Computed values

PET-OMat-S (machine-learned potential) run on rhombohedral Ru2CoNiSi8 (ruthenium cobalt nickel silicide) (R3m) finished: shear modulus (Hill average) = 38.54 GPa, Young's modulus (Hill average) = 106.8 GPa, elastic constant C11 = 195.6 GPa, elastic constant C12 = 129.1 GPa, elastic constant C13 = 129.9 GPa, elastic constant C33 = 245.9 GPa
MACE-MPA-0 (machine-learned potential) run on orthorhombic La4Mn3RuSi4 (lanthanum manganese ruthenium silicide) (Pmm2) finished: shear modulus (Hill average) = 25.30 GPa, Young's modulus (Hill average) = 65.00 GPa, Poisson's ratio (Hill average) = 0.284, longitudinal speed of sound in a polycrystal = 3.711 km/s, transverse speed of sound in a polycrystal = 2.037 km/s, elastic Debye temperature = 244.3 K
PET-OMat-S (machine-learned potential) run on rhombohedral Be4CdS4Te (R3m) finished: shear modulus (Hill average) = 28.89 GPa, Young's modulus (Hill average) = 74.32 GPa, elastic constant C11 = 133.1 GPa, elastic constant C12 = 54.12 GPa, elastic constant C13 = 12.52 GPa, elastic constant C33 = 109.4 GPa
BLYP run on trigonal CdSiMoO6 (P312) finished: shear modulus (Hill average) = 46.16 GPa, Young's modulus (Hill average) = 122.5 GPa, elastic constant C11 = 255.8 GPa, elastic constant C12 = 141.2 GPa, elastic constant C13 = 60.72 GPa
MACE-MPA-0 (machine-learned potential) run on rhombohedral Cr2AlTaSe6 (chromium aluminum tantalum selenide) (R3) finished: shear modulus (Hill average) = 39.82 GPa, Young's modulus (Hill average) = 97.99 GPa, elastic constant C11 = 120.8 GPa, elastic constant C12 = 37.93 GPa, elastic constant C13 = 34.98 GPa, elastic constant C33 = 92.27 GPa
PET-OMat-S (machine-learned potential) run on tetragonal intermetallic Sc2Li2Sn (P4/mbm) finished: shear modulus (Hill average) = 16.74 GPa, Young's modulus (Hill average) = 44.84 GPa, elastic constant C11 = 62.50 GPa, elastic constant C12 = 48.01 GPa, elastic constant C13 = 33.83 GPa, elastic constant C33 = 63.67 GPa
PET-OMat-S (machine-learned potential) run on zinc-blende SnC (F-43m) finished: shear modulus (Hill average) = 87.69 GPa, Young's modulus (Hill average) = 211.1 GPa, elastic constant C11 = 198.8 GPa, elastic constant C12 = 78.89 GPa, elastic constant C44 = 113.2 GPa, Poisson's ratio (Hill average) = 0.204
DFT (PBEsol) run on rhombohedral Ga3CaSr2Si3H3 (R3) finished: shear modulus (Hill average) = 45.06 GPa, Young's modulus (Hill average) = 106.9 GPa, elastic constant C11 = 156.9 GPa, elastic constant C12 = 39.80 GPa, elastic constant C13 = 24.43 GPa